Crystal & Symmetry & Theory & Electron mean free path at 300 K [nm] \\
\hline
ZrTa$_{2}$C$_{2}$ & R$\bar{3}$m & phonons alone in PBEsol, at 300 K & 16.3 \\
Li$_{2}$PtIn & F$\bar{4}$3m & phonons alone in PBEsol, at 300 K & 11.2 \\
MgNi6ZnN2 & Fm-3m & phonons alone in PBEsol, at 300 K & 3.4 \\
ThRhPd$_{2}$ & P4/mmm & phonons alone in PBEsol, at 300 K & 16.8 \\